Al₄InSb₄As in R3m, rhombohedral; r2SCANh; calculated band gap 0.68 eV
Pb₄SSe₂Te in P2/m, monoclinic, (001) biaxial strain, ε = +1.6%; hybrid DFT (HSE06); calculated band gap 0.58 eV